| Formula | Symmetry | System | Functional | Remark | Result |
|---|---|---|---|---|---|
| free-standing single-layer hexagonal BN | - | recoil ejection of B from the surface, 4.06 nm² cell at 0 K, topmost B with 3 B-N bonds to the surface, kick at 50° from the outward normal and a random open azimuth | PBEsol on r2SCAN geometries | not checked against measurements | frozen-atom removal energy (to take neutral B far away with every atom frozen) 17.41 eV |
| organosilicate glass (SiCOH) with one methyl group to three Si (modelled as Si30C10O55H30) | - | reaction Si-O + HBr → Si-Br + H-O of one molecule with one Si-O bond, lowest found in a search over such bonds | PBE0-D3(BJ) on r2SCAN+rVV10 geometries | the same calculation in r2SCAN+rVV10 missed its lab check on reaction energies; the glass is a bond-switching model | reaction energy (from the free gas and the empty glass, negative if favourable) -0.44 eV |
| m-ZrO2 | - | N_O–Si_Zr complex, charge 0, spin 1/2, on the O site with 4 Zr at a mean 2.21 Å, about C1 symmetry, nucleus: O with 1 Si at 1.65 Å and 2 Zr at 2.09 to 2.19 Å, 2.66 Å from the atom with the most spin | HSE06 | this charge is never the stable one | net p spin on the atom (in its PAW sphere) 0.016 electrons |
| the reaction cyclo[C(CH3)(SiH2)CHCHCHCH]* → cyclo[C(CH3)(SiH)CHCHCHCH]* + H* on Sc/Si-terminated ScSi(010) (axes c < a < b) | - | - | harmonic transition-state theory on optB88-vdW//rev-vdW-DF2 | the same calculation in rev-vdW-DF2 missed its lab check on barriers | log10 of the forward rate constant in s⁻¹ (200 °C) 7.8; log10 of the forward rate constant in s⁻¹ (300 °C) 8.8; log10 of the forward rate constant in s⁻¹ (400 °C) 9.5; log10 of the backward rate constant in s⁻¹ (300 °C, per site at unit coverages) 7.6 |
| near-interfacial V_O defect with one N atom added, a-SiO2 on a-InGaZnO4 | - | z = 5.6 Å into amorphous SiO2, with z = 0 at interface 1 | HISS | one site in one model; a lower state of another sort isn't counted; not checked against measurements | binding energy (positive if bound) relative to a free N atom (charge +2 before and after) 0.30 eV; binding energy (positive if bound) relative to a free N atom (Fermi level at mid-gap of amorphous InGaZnO4) 0.32 eV; binding energy (positive if bound) relative to a free N atom (Fermi level at the CBM of amorphous InGaZnO4) 3.90 eV |
| β-Ga2O3 | - | Zr_Ga–V_Ga complex, 4-fold O-coordinated Ga site (mean distance 1.84 Å) and 4-fold O-coordinated Ga site (mean distance 1.84 Å), total magnetic moment 1 μB for q = +1 and 2 μB for q = 0, metastable configuration for q = +1 | HSE06 | it has rearranged away from the named sites; one charge is never the lowest (negative U); may be a broken-symmetry spin state; its two charges lie on unlike sites | mass-weighted displacement ΔQ between the charge states (+1/0) 2.48 amu^½ Å; largest displacement of an atom between the charge states (+1/0) 0.25 Å |
| (OH + H)/GaAs(110) (one Ga-OH bond per top Ga, one As-H bond per top As) | - | surface O atom (bonded to Ga, and to Al of the adsorbate; 0.1 Å below the adsorbate-free surface's top heavy atom) beside the adsorbed product of the step O-H* + AlMe3 → O-AlMe2* + CH4, 0.74 nm⁻² coverage | HSE06 ΔSCF on r2SCAN+rVV10 geometries | its lab check passed, but had no case like this; the surface is metastable, as it has a lower form; the product may have lower forms | core-level O 1s binding energy (from the vacuum level of the adsorbate-free surface, calibrated to one measured line) 533.82 eV |
| gaseous CrOBr2 | - | name: dibromooxochromium | binary-encounter-Bethe (BEB) theory on G0W0 levels//ωB97X-D3(BJ) | not checked against measurements | total electron-impact ionization cross section at 100 eV 12.4 Å²; total electron-impact ionization cross section at 200 eV 9.92 Å²; total electron-impact ionization cross section at 500 eV 5.91 Å²; total electron-impact ionization cross section at 1000 eV 3.61 Å² |
| Al1 N1 | F-43m | cleavage fracture on (111) planes, cleaved along a stepped path, lateral cell parameters 6.18 Å, 6.18 Å and 60° | r²SCAN | not checked against measurements; may depend on the slab's thickness | relaxed work of separation (both faces together, for the lowest structure found in r2SCAN) 6.04 J/m² |
| ClF3 adsorbed on fluorinated bixbyite In2O3(111) with 3.4 bridging F per nm² | - | coverage 0.56 per nm², reacted: split into FCl (on O) and 2 × F (on In), 2 Cl-F bonds opened | r2SCAN+rVV10 | not checked against measurements; other products may be lower | reactive adsorption energy from the gas (negative if exothermic) -2.93 eV |
| a bilayer of SnSSe (Se-Sn-S from the bottom) on GaSe in AbbA CaB stacking | - | sites lettered from the bottom, anions in capitals, strained to a common lattice | LDA | not checked against measurements | valence band maximum relative to the vacuum above -6.148 eV; conduction band minimum relative to the vacuum above -5.645 eV |
| bare amorphous Al2O3 | - | ligand transfer O* + COF2 → O-COF* + F*, which hands F to a top Al atom (originally bonded to 3 O), 1.11 nm² cell | rev-vdW-DF2//r2SCAN+rVV10 | not checked against measurements; a higher saddle may lie on the way; one patch of a glass that a learned potential made; the saddle covers only a later part of the step; the saddle covers only part of the step | reverse barrier 1.09 eV |
| Nb in place of one N atom 2.1 Å below the TiN(100) surface | - | - | rev-vdW-DF2 | this method missed its lab check on pure metals; metastable, as a structure with a displaced host atom lies over 1 eV lower | substitution energy (Nb taken from solid Nb, N returned to gaseous NH3 minus 3/2 H2) 11.07 eV; segregation energy (from the like site 4.3 Å deep, negative if this site is favored) 0.27 eV |
| excess Ti atom in non-crystalline Si3N4 | - | EF at midgap | HSE06 on r2SCAN geometries | not checked against measurements; a learned potential made the glass; no lower charge was tried; the guest binds to a flaw of the glass in some cells | most stable charge state 1 e |
| Os | P63/mmc | migration of the N interstitial, N in 3-fold Os coordination at the rate-determining saddle point for three-dimensional diffusion | r²SCAN | - | shortest N-Os distance 1.86 Å; distance of N from the nearest ideal Os site 1.59 Å; length of N's hop 1.63 Å |
| amorphous phase of MgAl2O4 | - | one Ne atom, at one cell's bottleneck, in a ring of 5 Al and 5 O atoms, centred 1.16 Å from the nearest atom of the undisturbed glass, closest contact Ne to Al 2.15 Å | r2SCAN+rVV10 | a learned potential made the glass; bonds of the glass change | length of the hop over the barrier 3.8 Å; largest net move of an atom of the glass in the hop over the barrier 0.7 Å; barrier of that single hop from its shallower side (at coarser settings) 0.63 eV; barrier of that single hop from its deeper side (at coarser settings) 1.60 eV |
| C on As's site with added H near the interface of Al2O3 on As-terminated In0.5Ga0.5As(001) | - | at a depth of 3.8 Å in In0.5Ga0.5As, measured from interface 1 between its upper As-terminated (001) face and Al2O3 | TASK | one site in one model; one charge is only metastable; the same calculation in HSE06 missed its lab check | transition level above valence band of In0.5Ga0.5As (0/-1) 1.07 eV; transition level above valence band of In0.5Ga0.5As (0/-2) 0.94 eV |
| W/o-Hf0.5Zr0.5O2/W stack in short circuit ((001)-oriented Pca2_1 film, (110)-oriented metal) | - | 8 cation planes thick, ordered alloy, bcc W strained to fit the film, abrupt single-domain model, polarization counted from cubic fluorite, with 1/6 O removed for each outermost cation at its top interface, polarized away from the top interface | LDA on r2SCAN+rVV10 geometries | not checked against measurements | out-of-plane electric field in the film (negative if it opposes the polarization) 2.8 MV/cm |
| Th diffusion along the Ir(111)/Si-terminated 3C-SiC(111) coincidence interface | - | surface cell ratio 4:3, misorientation 30°, ε1 = 1.9% and ε2 = 1.9% in SiC | PBEsol | the same calculation in r2SCAN missed its lab check; an idealized interface | activation energy including any defect formation (along [-101]) 4.25 eV; activation energy including any defect formation (along [1-21]) 4.25 eV; activation energy in the easiest direction minus the bulk's 0.87 eV; activation energy in the easiest direction minus the bulk's, plus the segregation energy -0.92 eV |
| Mo/o-ZrO2/Mo stack in short circuit ((001)-oriented Pca2_1 film, (110)-oriented metal) | - | 8 cation planes thick, bcc Mo strained to fit the film, abrupt single-domain model, polarization counted from cubic fluorite, with 1/2 O removed for each outermost cation at its top interface, polarized toward the top interface | PBEsol with a finer k-mesh on r2SCAN+rVV10 geometries | not checked against measurements; includes any change in the interface's reconstruction | energy change from the stoichiometric interface (relative to O2 at 0 K, uncorrected) 4.36 eV per O removed |
| interstitial Ga atom in densified a-SiO2 | - | EF at midgap | r2SCAN+rVV10 on r2SCAN geometries | not checked against measurements; the glass is a bond-switching model | most stable charge state 1 e |
| amorphous SiO2 with a surface OH density of 4.1 nm⁻² | - | reaction (O)2Si(SiCl3)Cl* + H2O → (O)2Si(SiCl3)(OH)* + HCl (co-reactant's ligand exchange; following O-H* + Si2Cl6 → O-Si(SiCl3)Cl2* + HCl and then O-H* + O-Si(SiCl3)Cl2* → (O)2Si(SiCl3)Cl* + HCl; the grafted Si is bonded to two O of the surface; SiCl3 = trichlorosilyl), lateral cell size 1.45 nm² | RPBE//r2SCAN+rVV10 | r2SCAN+rVV10 missed its lab check on barriers; a higher saddle may lie on the way; one patch of a glass that a learned potential made | activation barrier (from the adsorbed state) 0.93 eV; transition-state energy (relative to the separated reactants) 0.71 eV; reverse barrier (from the adsorbed products) 1.05 eV |
| isolated Ga atom on H–Si(111) with one H bonded to every outermost Si atom | - | - | HSE06+D3(BJ)//r2SCAN+rVV10 | the same calculation in r2SCAN+rVV10 missed its lab check on metal adatoms; D3's coefficients switch near this geometry; the program warned about an electronic state | adsorption energy from the free atom (negative if bound) -0.928 eV |
| a single Mg adatom at a close-packed step of Al(100) | - | - | transition-state theory on PBEsol with r2SCAN+rVV10's prefactor | the same calculation in r2SCAN+rVV10 missed its lab check on barriers | rate per path of descending the step by a hop (25 °C) 1200 s⁻¹; rate per path of descending the step by a hop (100 °C) 120000 s⁻¹; rate per path of descending the step by a hop (250 °C) 2.1e+07 s⁻¹; rate per path of descending the step by a hop (400 °C) 3.8e+08 s⁻¹ |
| GaN(0001) surface with OH on three out of every four top Ga atoms and H2O on the fourth | - | reaction O-H* + WF6 → O-WF5* + HF (first ligand exchange), lateral cell area of 1.05 nm² | transition-state theory on RPBE//r2SCAN+rVV10 | r2SCAN+rVV10 missed its lab check on barriers; a higher saddle may lie on the way; other bonds change too; the polar slab has an unscreened field | log10 of the rate of crossing the barrier in s⁻¹ (from the gas at 1 Torr, per free site, 200 °C) -10.8; log10 of the rate of crossing the barrier in s⁻¹ (from the gas at 1 Torr, per free site, 300 °C) -8.9; log10 of the rate of crossing the barrier in s⁻¹ (from the gas at 1 Torr, per free site, 400 °C) -7.5 |
| initial complex formed between W(OH)Br4 and H2O in the gas phase before protolytic cleavage to W(OH)2Br3 and HBr | - | 2S+1 = 2 | PBE0-D3(BJ)//ωB97X-D3(BJ) | not checked against measurements; strong spin-orbit coupling is left out | enthalpy at 298 K relative to the separated reactants -62.3 kJ/mol |
| (111) surface of CoSi2, terminated by a Si-Co-Si trilayer and initially bare, after adsorbing 16.4 Br per square nanometre | - | reaction Br(g) → Br(surface), A = 1.10 nm² per surface cell | rev-vdW-DF2//r2SCAN+rVV10 | not checked against measurements; a rebuilt layer, which a real surface needn't reach; r2SCAN+rVV10's magnetism here may be an artefact | mean reaction energy (from zero up to this coverage) -2.33 eV |
| InGaZnO4 quenched into the amorphous state at 3 K ps⁻¹ | - | Zn atom (bonded to 5 O; 3.76 Å from the defect) at an O vacancy with one H 3.4 Å away (charge -1; as H on metal; the missing O was bonded to 2 Ga and 2 Zn; the metals nearest to the vacant site are Zn at 1.3 Å, Zn at 1.6 Å, Ga at 2.3 Å, In at 2.8 Å and Ga at 3.2 Å) | r²SCAN | not checked against measurements; a learned potential made the glass; it may ionize in a larger cell; metals trap two of the electrons, and in HSE06 such forms are almost never as stable as charge +1; without the cell's charged background, about 0.2 eV higher per unit of positive charge; with the core hole its sign may differ | initial-state Zn 1s binding-energy shift (relative to its element's mean in the defect-free film) 0.14 eV; initial-state Zn 1s binding-energy shift (relative to the same atom without the defect) -0.04 eV |
| amorphous phase of MgSiO3 | - | reaction Mg-O + H2 → Mg-H + H-O of one molecule with one Mg-O bond, at one 2.02 Å bond picked for a low product, with the attacked Mg bonded to 5 O, and the leaving O to 1 Si and 2 Mg at angles of 91° and 137° to the bond, in the product | r2SCAN+rVV10 | a learned potential made the glass; other bonds change too | distance from the attacked Mg to the leaving O 4.23 Å; distance from the attacked Mg to the molecule's attacking H 1.79 Å; distance from the molecule's attacking H to the transferred H 5.58 Å; distance from the leaving O to the transferred H 1.00 Å |
| amorphous In-Ga oxide (In:Ga = 1:5) | - | Ga atom (bonded to 4 O; 2.76 Å from the defect) at an O vacancy (charge 0; the missing O was bonded to 4 Ga; nearest metals Ga at 1.9 Å, Ga at 1.9 Å, Ga at 2.4 Å, Ga at 2.8 Å and Ga at 3.1 Å) | LAK on r2SCAN geometries | such values missed their lab check; a learned potential made the glass; includes a lasting rearrangement of the glass | quadrupole coupling C_Q of ⁷¹Ga -11.0 MHz |
| Al(Me-amd)(CH3)2/RuAl(110) (Al/Ru termination) | - | Me-amd: N,N'-dimethylacetamidinate | detailed balance with unit sticking on rev-vdW-DF2 | this method missed its lab check on binding energies; some starts fell apart, so it may be short-lived | log10 of the desorption rate constant in s⁻¹ (200 °C) -0.6; log10 of the desorption rate constant in s⁻¹ (300 °C) 3.2; log10 of the desorption rate constant in s⁻¹ (400 °C) 5.8 |
| bare Pd(111) | - | F atom (in F5W; bonded to W; F-W 1.87 Å) of the adsorbed product of the step WF6 → WF5* + F*, coverage 0.95 per nm² | r2SCAN on r2SCAN+rVV10 geometries | the product may have lower forms | Bader charge of F (ground state) -0.56 e |